| Formula | Space group | System | Functional | Remark | Result |
|---|---|---|---|---|---|
| CH2NH adsorbed on Si-terminated PtSi(011) (axes b < a < c) | - | - | r2SCAN+rVV10//rev-vdW-DF2 | the same calculation in rev-vdW-DF2 missed its lab check on binding energies | adsorption Gibbs free energy ΔG_ads(T, p) at T = 200 °C and p = 10 Pa, harmonic approximation -1.04 eV; adsorption Gibbs free energy ΔG_ads(T, p) at T = 300 °C and p = 10 Pa, harmonic approximation -0.78 eV; adsorption Gibbs free energy ΔG_ads(T, p) at T = 400 °C and p = 10 Pa, harmonic approximation -0.52 eV |
| m-HfO2 | - | interstitial H complexed with Si on the Hf site, charge 0, spin 1/2, about C1 symmetry, nucleus: O with 1 H at 1.00 Å and 3 Hf at 2.16 to 2.23 Å, 2.89 Å from the atom with the most spin | HSE06 | this charge is never the stable one | site-projected net spin of p character (PAW sphere) 0.073 electrons |
| α-cristobalite SiO2(101) with 4.9 single silanols per nm² | - | N atom (in C6H18N3Si; bonded to 2 C and Si; accepting an H bond from O) of the adsorbed product of the step O-H* + SiH(NMe2)3 → O-Si(NMe2)3* + H2, coverage 0.61 per nm² | r2SCAN+rVV10 | the product may have lower forms | d_min(N–C) 1.46 angstrom; maximum N–C bond length 1.47 angstrom; interatomic distance between bonded N and Si atoms 1.76 angstrom; H···A distance as acceptor A in O–H···A 1.67 angstrom; height above the topmost non-hydrogen atom of the adsorbate-free surface 1.7 angstrom |
| gaseous YH(vinyl)2⁺ | - | doublet, rearranged, cation of: hydridodivinylyttrium | ωB97X-D3(BJ) | - | vibrational zero-point energy 2.491 eV |
| CH adsorbed on Rh(111) precovered with 7.9 O per nm² | - | 1.01 nm² cell | r2SCAN+rVV10//rev-vdW-DF2 | the same calculation in rev-vdW-DF2 missed its lab check on clean surfaces; the layer rearranges into a higher form than its reference, and a lower one may exist; the search may have missed a lower arrangement of the layer; the slab's lower magnetic state isn't used | formation energy referenced to gas-phase CH4 and H2 1.46 eV; adsorption energy difference from the bare surface (positive if weaker) 0.87 eV |
| underdense amorphous InGaZnO4 of density 4.75 g/cm³ | - | In atom (bonded to 5 O; 3.80 Å from the defect) at an O vacancy holding one H (charge -1; as H on metal; the missing O was bonded to 1 In, 1 Ga and 1 Zn; nearest metals Zn at 1.6 Å, Ga at 2.0 Å, In at 2.5 Å, Ga at 3.2 Å and Zn at 3.7 Å) | HSE06 on r2SCAN geometries | such values missed their lab check, which had only other elements; a learned potential made the glass; metals trap two of the electrons, and in HSE06 such forms are almost never as stable as charge +1 | ¹¹⁵In quadrupolar coupling constant C_Q 265 MHz |
| amorphous In-Ga-Zn oxide (In:Ga:Zn = 4:2:3) | - | 16 Ga atoms, defect-free, quenched sample 4 | r2SCAN | not checked against measurements; a learned potential made the glass | initial-state σ(ΔEB) of Ga 1s across atoms 0.22 eV; minimum initial-state Ga 1s binding energy shift relative to the mean -0.36 eV; max. initial-state Ga 1s BE shift (vs. the mean of these Ga atoms) 0.35 eV |
| hexagonal YPt2Sn | P63/mmc | r2SCAN-optimized geometry | HSE06 | - | ballistic-limit conductance per cross-sectional area, current crossing the (0001) plane 0.327 ×10¹⁵ S/m²; ballistic-limit conductance per cross-sectional area, current crossing the (10-10) plane 0.579 ×10¹⁵ S/m²; ballistic-limit conductance per cross-sectional area, current crossing the (11-20) plane 0.561 ×10¹⁵ S/m²; ballistic-limit conductance per cross-sectional area, current crossing the (10-11) plane 0.550 ×10¹⁵ S/m² |
| loss of one H atom from adsorbed CH3C(C)C(C)CH2 to the Ru(0001) surface, leaving CH2C(C)C(C)CH2* and H*, at an oxygen precoverage of 3.9 atoms per nm² | - | supercell area of 1.02 nm² | harmonic transition-state theory on r2SCAN+rVV10//rev-vdW-DF2 | the same calculation in rev-vdW-DF2 missed its lab check on clean surfaces' barriers; the layer rearranges into a higher form than its reference, and a lower one may exist | log10 of the forward rate coefficient in s⁻¹ at 200 °C 4.0; log10 of the forward rate coefficient in s⁻¹ at 300 °C 5.5; log10 of the forward rate coefficient in s⁻¹ at 400 °C 6.5; log₁₀(k_−1/s⁻¹), reverse step, per site with θ = 1 for each reacting adsorbate, T = 300 °C 6.4 |
| loss of one H atom from adsorbed CH2C(O)CHC(CH)O to the Mo(321) surface, leaving CH2C(O)CHC(C)O* and H* | - | - | optB88-vdW//rev-vdW-DF2 | the same calculation in rev-vdW-DF2 missed its lab check | activation barrier relative to the adsorbed reactant 0.33 eV |
| bilayer WS2 (0° twist, halfway between AbA BcB and AbA CaC) | - | anions in capital letters, lowest plane first, electric field D/ε0 applied along the stacking axis, positive bottom to top, atoms not allowed to move | rev-vdW-DF2 | not checked against measurements | ΔE relative to AbA BcB stacking at -2 V/nm 15.91 meV per unit cell; ΔE relative to AbA BcB stacking at -1 V/nm 15.63 meV per unit cell; ΔE relative to AbA BcB stacking at -0.4 V/nm 15.45 meV per unit cell; ΔE relative to AbA BcB stacking at 0 V/nm 15.34 meV per unit cell; ΔE relative to AbA BcB stacking at 0.4 V/nm 15.22 meV per unit cell; ΔE relative to AbA BcB stacking at 1 V/nm 15.04 meV per unit cell |
| beta-SiC | - | Fe on the Si site, defect density 1e20 cm-3, -1 charge state, 5 unpaired spins, electron-phonon scattering not included | PBEsol (partly with r2SCAN force constants) + T-matrix and Boltzmann transport | the same calculation in r2SCAN missed its lab check on dopants that give free carriers; the defect's scattering is probably a little low; leaves out scattering by the defect's spin or reorientation; may not be converged in the phonon mesh | LTC at room temperature with the defect modelled solely by changes in interatomic force constants 329 W/mK |
| zinc-blende GaAs | F-43m | interstitial Ag | r2SCAN with HSE06 band edges + a hydrogenic model with r2SCAN's band mass | a lower state may be missing; spin-orbit coupling matters here, and is left out; less sure for a partly filled d or f shell | (+/0) thermodynamic transition level above the valence band edge 1.35 eV; (+/0) thermodynamic transition level below the conduction band edge 0.01 eV |
| the intermediate in the aqueous cleavage of the Ti-N bond of Ti(OH)3-NHTi(OH)3 (a cluster model of the oxidised surface of a nitride of Ti) by HCl | - | 3 further explicit waters, etchant at 1 mol/L, its parts already together, a path on which the metal first binds the new group; at this point: with the bond whole and a new group other than water on the metal | B3LYP-D4/C-PCM | - | d(Ti–N) for the bond to the leaving group 2.116 angstrom; new-bond length d(Ti–Cl) 2.357 angstrom; angle of the new bond relative to the bond to the leaving group 148 degrees |
| HgTaS2 | R-3m | r2SCAN structure | PBEsol | without dispersion, so weakly bound layers or chains may lie too far apart; the lattice has imaginary phonons at 295 K in one or more functionals | vF (Fermi-surface average) 5.65 ×10⁵ m/s |
| Pd2Al3 | P-3m1 | antisite disorder, long-range order parameter 0.00, where 1 is ordered and 0 random, atoms at rest, averaged over directions | r2SCAN + Kubo-Greenwood on PBEsol geometries | not checked against measurements; the lattice partly rebuilt itself on relaxing; a cell changed shape, which a film might not allow; not fully relaxed | electrical resistivity in the T → 0 limit 118 uOhm cm |
| Si nitride Si-N bond cleavage by HF + H3O⁺ (Si(OH)3-NHSi(OH)3 cluster, water as solvent) | - | explicit solvation by 3 extra waters, 1 molar etchant in preassociated form, associative channel | ωB97M-V/C-PCM//B3LYP-D4 | this method missed its lab check | ΔG of the reactant complex vs. separated reactants (25 °C) 12.7 kJ/mol; G(adduct intermediate) − G(separated reactants) at 25 °C -28.3 kJ/mol; ΔG_TS2 relative to the free reactants (Si-N breaking, T = 25 °C) -11.1 kJ/mol; Gibbs free energy of the product complex relative to the separated reactants at 25 °C -87.5 kJ/mol |
| H-terminated Si(110) (apart from the reaction site) | - | band of the Si-H stretch of SiH bonded to three Si (2 modes per cell) at the reacting site after the step SiH2Cl* → SiH* + HCl(g) (at two bonded surface atoms (Si-SiH2Cl and Si-H)), 1.3 nm² surface cell | PBEsol | not checked against measurements; the product may have lower forms; rough, from few k-points | sum of the two in-plane components of the infrared intensity per cell 100 km/mol |
| (110) superlattice composed of the perovskites SrTiO3 and LaAlO3 | - | repeat unit of 2 then 2 cation planes, zero applied stress, space group P2/m, axes a ≤ b of the pseudocubic cell | PBEsol on r2SCAN+rVV10 geometries | not checked against measurements | a-axis Born effective charge averaged over the Ti atoms 6.15 e; mean titanium dynamical effective charge along the b axis 6.15 e; mean cc component of the Born effective charge tensor of Ti 7.07 e; a-axis Born effective charge averaged over the Al atoms 3.44 e; mean aluminum dynamical effective charge along the b axis 3.44 e; mean cc component of the Born effective charge tensor of Al 2.95 e |
| NiAl (CsCl structure) Σ3 (112)[1-10] STGB containing Ag substituted for Ni | - | number of solute atoms per unit GB area = 1.24 nm⁻² | LAK + Landauer transport | the same calculation in r2SCAN missed its lab check on pure metals' clean boundaries; may not be converged | ΔγGB (specific resistance change from the clean GB) 0.005 fΩ m²; specific resistance 0.311 fΩ m²; mean electron reflectivity 24.5 %; conductance per area from the Landauer formula 0.7889 ×10¹⁵ S/m² |
| p(2×2)-O/Ir(111) (0.25 ML, fcc hollow) | - | S atom (bonded to 3 Ir of the surface) of reacted COS (split into CO (on Ir) and S (on Ir)), coverage = 0.98/nm2 | PBEsol ΔSCF on r2SCAN+rVV10 geometries | not checked against measurements; other products may be lower | S 2p3/2 core-level shift (CLS) from S bound to C in gas-phase COS after conversion to the vacuum scale by adding the adsorbate-free surface's work function -2.74 eV |
| fluorinated (-111) surface of monoclinic HfO2 with 18.3 F atoms per nm² | - | reaction HfBr3* + F* + SiBr4(g) → HfBr4* + SiFBr3(g) at a top Hf atom (originally bonded to already come out onto the surface, 6.3 Å from its site, and has 6 F), rebuilt surface structure, A_cell = 1.31 nm² | r2SCAN+rVV10 | not checked against measurements; a state may be metastable; the surface has many rebuilt forms, and lower ones may exist; the surface is metastable, as it has a lower form | energy change on ligand uptake 0.01 eV |
| OH⁻-induced Si–O bond scission in Si(OSiH3)(CH3)2–OSiH3 (low-k OSG cluster model) in aqueous solution | - | 3 additional explicit water molecules, 1 M etchant, associative mechanism | LC-ωPBE-D3(BJ)/SMD//B3LYP-D4 | this method missed its lab check; the change with temperature is unreliable | log10 of the Eyring rate constant per bond (s⁻¹) at 80 °C and 1 M etchant 0.4 |
| the reaction H2O* + Cl* → HCl* + OH* on Si-terminated tetragonal MoSi2(112) | - | - | harmonic transition-state theory on rev-vdW-DF2 | this method missed its lab check on barriers; a lower minimum lies just before the saddle | log10 of the site-normalized forward rate constant in s⁻¹ at unit coverages, 200 °C 10.4; log10 of the site-normalized forward rate constant in s⁻¹ at unit coverages, 300 °C 10.6; log10 of the site-normalized forward rate constant in s⁻¹ at unit coverages, 400 °C 10.8 |